formula & symmetry & system & functional & remark & result & observed \\
\hline
Al₃Ni₂ & P4/mmm & - & PBE & - & density 5.026 g/cm³; mean distance to the nearest neighbour 2.531 Å; lattice constant a 2.836 Å; lattice constant c 16.30 Å; mean distance from the Al site to its 12 nearest neighbours 2.713 Å & Al3Ni2 (P-3m1): density 4.787 g/cm³ (X-ray) \\
theophrastite (H₂NiO₂) & - & - & rev-vdW-DF2 & - & bulk modulus 65 GPa & bulk modulus 88 GPa \\
WSSe & - & 2D form, -1.6% equibiaxial in-plane strain & HSE06@PBE & doubtful & ionization potential 5.93 eV & - \\
Cr₃Co₃Ir₂ & P-6m2 & (0001) biaxial strain, ε = +0.8% & PET-MAD-S 1.6 (machine-learned potential) & - & volume 11.7 Å³ per atom & - \\